DFT results

Calculations on V₂CrIrN in No. 123 with DFT-r2SCAN yield a ρ × λ (worst axis) of 20.3 ×10⁻¹⁶ Ω m² and a spin polarization of the current of 5 %. With DFT-r2SCAN, we obtain for Hf₂ZrNiPd₃As₄ in No. 6 a ρ × λ (worst axis) of 229 ×10⁻¹⁶ Ω m².